Formula; Symmetry; System; Theory; Remark; Isotropic HFCC of ²⁹Si [MHz]; ²⁹Si anisotropic hyperfine parameter b (with A∥ = a + 2b) [MHz]
silicon; -; Pt-Na pair (Pt_Si–Naᵢ), charge 0, spin 1/2, about C1 symmetry, nucleus: Si with 1 Pt at 2.33 Å and 3 Si at 2.33 to 2.38 Å, 2.33 Å from the atom with the most spin; DD-PBE0 on HSE06 geometries; "the ground state is unsure; the isotropic part lacks core polarization"; -49.1; -15.2
4H-silicon carbide; P6₃mc; Ga-Ga pair (Ga_Si–Ga_Si), 4H polytype, charge -1, spin 1/2, on the hexagonal site of Si and the hexagonal site of Si, about Cs symmetry, nucleus: Si with 4 C at 1.83 to 1.89 Å, 1.83 Å from the atom with the most spin; HSE; the isotropic part lacks core polarization; 19.8; -0.22
α-quartz silica; P3₂21; Ga-Ge pair (Ga_Si–Ge_Si), charge +1, spin 1, about C1 symmetry, nucleus: Si with 4 O at 1.58 to 1.70 Å, 3.57 Å from the atom with the most spin; DD-PBE0 on HSE06 geometries; the isotropic part lacks core polarization; 15.5; 0.45
beta-silicon nitride; -; C-Si pair (C_N–Si_N), charge -1, spin 1/2, on the N site with 3 Si at a mean 1.73 Å and the N site with 3 Si at a mean 1.73 Å, about C1 symmetry, nucleus: Si with 3 N at 1.73 to 1.76 Å and 1 Si at 2.11 Å, with the most spin; DD-PBE0 on HSE06 geometries; "this charge is never the stable one; the isotropic part lacks core polarization"; -102; -12.4
HfSiO4; I41/amd; Si on Hf's site next to Y on Hf's site, charge 0, spin 1/2, about Cs symmetry, nucleus: Si with 4 O at 1.59 to 1.65 Å, 3.1 Å from the atom with the most spin; DD-PBE0 on HSE06 geometries; "a lower, rearranged state exists; the isotropic part lacks core polarization"; 1.19; -0.38
h-boron nitride; P6₃/mmc; Si-Si pair (Si_B–Si_B), at the measured lattice, charge +1, spin 1/2, about C1 symmetry, nucleus: Si with 3 N at 1.69 to 1.71 Å, part of the defect and with the most spin; HSE; the isotropic part lacks core polarization; -870; -61.8
zinc-blende SiGe; -; Fe replacing Si (Fe_Si), an ordered alloy, charge -1, spin 5/2, about Td symmetry, nucleus: Si with 4 Ge at 2.39 to 2.40 Å, 3.93 Å from the atom with the most spin, mean of 12 alike; PBEsol on HSE06 geometries; "the ground state is unsure; the isotropic part lacks core polarization"; -5.27; -0.85